Calculated properties

Y3RhIr2Zn2Sn [Amm2] was studied in r2SCAN, where its yttrium 4d occupation number per atom equals 2.1, its normalized first moment of the occupied Y 4d projected density of states about EF equals -2.71 eV, its rhodium 4d occupation number per atom equals 8.6, its normalized first moment of the occupied Rh 4d projected density of states about EF equals -2.39 eV, its iridium 5d occupation number per atom equals 8.3 and its normalized first moment of the occupied Ir 5d projected density of states about EF equals -2.47 eV.
Within r2SCAN, orthorhombic yttrium cobalt rhodium boride (YCo2RhB2) [Cmmm] is found to have an yttrium 4d occupation number per atom of 2.1, a normalized first moment of the occupied Y 4d projected density of states about EF of -2.96 eV, a cobalt 3d occupation number per atom of 7.8, a normalized first moment of the occupied Co 3d projected density of states about EF of -2.26 eV, a rhodium 4d occupation number per atom of 8.2 and a normalized first moment of the occupied Rh 4d projected density of states about EF of -3.52 eV.